crystal; space group; method; result
Mg2Ga2Al; #43; DFT-r2SCAN; energy of formation -0.07 eV/atom
BaAuBr; #164; DFT-HSE06; calculated least direct gap 1.06 eV